Calculated properties

| crystal | case | theory | remark | result |
|---|---|---|---|---|
| Al substituting for Ru at the Σ3 (111)[1-10] symmetric tilt grain boundary in CsCl-type RuAl | one antisite atom per 0.62 nm² | DFT (PBEsol) | not checked against measurements | solute segregation energy to the energetically preferred site from a substitutional site in bulk RuAl (negative if bound) -0.51 eV |
| Al-for-Ru substitution at the CSL interface of RuAl(110) and 3C-SiC(111) (Si-terminated) | antisite at the most open Ru position, 1.64 nm² per antisite, 13:20 matched surface cells, 16.1° in-plane twist, 0.8% and -1.3% strain on SiC | DFT (r2SCAN) | not checked against measurements; an idealized interface, with no sites tried inside the SiC; the host has moments that may be an artifact | energy change on moving the solute from a substitutional site in bulk RuAl to the segregation site 0.76 eV |